Hf4CN3 (space group C2/m), -3% biaxial strain in the (001) plane; DFT (PBE) (remark: doubtful); energy relative to the unstrained structure: 39.66 meV/atom
InAu2Yb (space group Fm-3m), biaxially strained by +0.75% in the (111) plane; CHGNet 0.3.0 (machine-learned potential); energy relative to the unstrained structure: 0.211 meV/atom; ⟨σ_∥⟩ (tension positive): 0.157 GPa